crystal	symmetry	theory	remark	formation energy [eV per atom]	experiment
trigonal HgZn₅S₆	#156	MACE-MPA-0+D3(BJ) (machine-learned potential)	-	-0.74	-
TiVS3Se	P3m1	r2SCAN+rVV10	doubtful: it includes the strain energy of another functional's geometry	-1.15	-
hexagonal ordered Si₀.₅Ge₀.₅	#194	PBEsol	-	0.28	-
trigonal ordered Hg₀.₅Zn₀.₅S	#164	LDA	doubtful: it includes the strain energy of another functional's geometry	-0.39	-
tetragonal strontium hafnium sulfide	#99	PBEsol	-	-1.74	-
hexagonal GaBi₅	#189	PBEsol	-	0.10	-
AlTaO4	P-4m2	PBE	-	-2.67	-
B2 AlRu	-	PBEsol	-	-0.62	formation enthalpy -120 kJ/mol
tetragonal ordered Ga₀.₈Al₀.₂N	#82	PET-MAD-S 1.6+D3(BJ) (machine-learned potential)	-	-0.91	-
grattarolaite (Fe3PO7)	R3m	PBE	-	-1.48	-
Sn3Si2C3	P3m1	r²SCAN	doubtful: it includes the strain energy of another functional's geometry	0.64	-
tetragonal K₂SrSnCl₆	#123	PBE	-	-1.81	-
rhombohedral Hf₂Pb₃C₃Sn₂	#160	r²SCAN	doubtful: it includes the strain energy of another functional's geometry	0.91	-
cubic Ba₂TiSnO₆	#225	LAK	-	-3.01	-
trigonal Ga₃AlP₂N₂	#156	PET-MAD-S 1.6 (machine-learned potential)	-	-0.38	-
hexagonal NaCdP	#186	r²SCAN	-	-0.37	-